First-principles data

Compound & Space group & Method & Remark & Energy of mixing from BAs and BSb in the F-43m structure [meV/atom] \\
\hline
B$_{4}$Sb$_{3}$As & P-43m & HSE03 & doubtful: it includes the strain energy of another functional's geometry & 44.75 \\